DFT results

formula  system  theory  remark  binding energy for (Sc$_\text{Zr}$-Si$_\text{Zr}$)$^{•}$ formed from Sc$_\text{Zr}^{×}$ + Si$_\text{Zr}^{•}$ (positive if bound) [eV]
monoclinic zirconium(IV) oxide  Si$_\text{Zr}$-Sc$_\text{Zr}$ pair  PBE0  the host may rearrange around Sc_Zr–Si_Zr(+1)  0.30